Simulation summary

substitutional Cu on the Mo site in freestanding 2H-MoS2 monolayer
functional: HSE06 hybrid DFT
remark: such values missed their lab check
(-2/-1) CTL above the VBM: 2.46 eV
(-2/-1) CTL below the CBM: -0.23 eV
(-1/-2) transition level referenced to vacuum: -3.92 eV

B-tantalum pentoxide, lithium dopant on a tantalum site
functional: DD-RSH-CAM
remark: a charge may not be stable
(0/+1) CTL above the VBM: 2.20 eV
(0/+1) CTL below the CBM: 3.45 eV
(-1/0) CTL above the VBM: 2.36 eV
(-1/0) CTL below the CBM: 3.29 eV

in-layer Ti interstitial in free-standing InSe monolayer
functional: r2SCAN+rVV10 with spin–orbit coupling
remark: the same atoms are lower as another defect; such values missed their lab check
(0/+1) CTL above the VBM: 0.97 eV
(0/+1) CTL below the CBM: 1.08 eV
(+1/0) transition level referenced to vacuum: -5.27 eV
(-1/0) CTL above the VBM: 1.81 eV
(-1/0) CTL below the CBM: 0.24 eV
(0/-1) transition level referenced to vacuum: -4.43 eV

magnesium aluminate spinel, chromium interstitial defect
functional: r2SCAN with HSE06 band edges
remark: a lower state may be missing; less sure for a partly filled d or f shell; a charge may not be stable; the host's gap may be too narrow
(-1/0) CTL above the VBM: 7.09 eV
(-1/0) CTL below the CBM: 0.10 eV

Al7 Ga1 N8 (space group #8), platinum dopant on an aluminum site, ordered alloy, Wyckoff position 2a, coordinated by 4 N at an average distance of 1.90 Å
functional: G0W0 from r2SCAN + r2SCAN relaxation energies
remark: spin-orbit coupling matters here, and is left out; less sure for a partly filled d or f shell; an unsure finite-size correction; the host's gap may be too narrow; not converged with the cell's size; not checked against measurements
(-3/-2) CTL above the VBM: 4.54 eV

silicon, nitrogen interstitial defect complexed with tin on a lattice site, lowest-energy configuration for each charge state
functional: HSE06 hybrid DFT
(0/+1) CTL above the VBM: 0.62 eV
pressure coefficient of ε(+1/0) − EV: -6 meV/GPa
∂(E_CBM − ε(+1/0))/∂P: -12 meV/GPa

germanium, rhodium on a lattice site, overall spin moment 0 μB when the defect charge is +1, 1 μB when it is 0
functional: DD-r2SCAN
(0/+1) CTL above the VBM: 0.26 eV
(0/+1) CTL below the CBM: 0.44 eV

single Al interstitial in low-density amorphous SiO2, most stable site in each amorphous cell, cell-averaged
functional: PBEsol on r2SCAN geometries
remark: not checked against measurements; the glass is a bond-switching model; charge or spin leaves the guest in some cells
(+1/+2) CTL above the VBM: 0.82 eV

HZO (space group #2), magnesium interstitial defect, ordered alloy
functional: DD-RSH-CAM
remark: the carriers may be the host's own; a lower state may be missing; a charge may not be stable; this method missed its lab check
(+1/+2) CTL above the VBM: 5.45 eV
(+1/+2) CTL below the CBM: 1.06 eV
(0/+1) CTL above the VBM: 5.62 eV
(0/+1) CTL below the CBM: 0.90 eV

4H-SiC (space group P63mc), Nb on Si's site, on the quasi-cubic site of Si, net spin 1 μB at charge 0 and 2 μB at charge -1
functional: DD-r2SCAN
(-1/0) CTL above the VBM: 2.94 eV
(-1/0) CTL below the CBM: 0.56 eV

cristobalite-like GeSe2 (space group I-42d), F on Se's site
functional: r2SCAN+rVV10 with HSE06 band edges + a polaron self-interaction correction
remark: may be too deep; a charge may not be stable; this method missed its lab check
(-1/0) CTL above the VBM: 1.21 eV
(-1/0) CTL below the CBM: 1.16 eV

aluminum nitride, vacant nitrogen site complexed with a silicon dopant on an aluminum site, lowest-energy configuration for each charge state
functional: HSE06 hybrid DFT
remark: not checked against measurements
(-1/0) CTL above the VBM: 4.76 eV
pressure coefficient of ε(0/-1) − EV: 8 meV/GPa
∂(E_CBM − ε(0/-1))/∂P: 35 meV/GPa